PBEsol run on Ir2Mn2Ni5 (space group C2/m, no. 12) finished: N(E) within ~0.4 eV of EF = 1.318 states/eV per atom, spin polarisation near the Fermi level = 20.65 %, maximum atom-resolved spin moment = 2.630 μ_B
HSE06 run on AgF6Fr2 (space group Fm-3m, no. 225), neutral Fr-site vacancy, supercell of 36 atoms (remark: doubtful: the average over energy may be far from the value at the Fermi level itself, and can even change the other way) finished: N(E) within ~0.4 eV of EF = 0.613 states/eV per atom
r2SCAN+SOC run on AgIn5Y (space group P4/mmm, no. 123) finished: N(E) within ~0.4 eV of EF = 0.390 states/eV per atom
HSE06 run on FeGe2Y (space group R-3m, no. 166) (remark: not the ground state; doubtful: the run may have ended in a false, metastable or unconverged electronic or spin state) finished: N(E) within ~0.4 eV of EF = 0.356 states/eV per atom, spin polarisation near the Fermi level = -31.03 %, maximum atom-resolved spin moment = 2.915 μ_B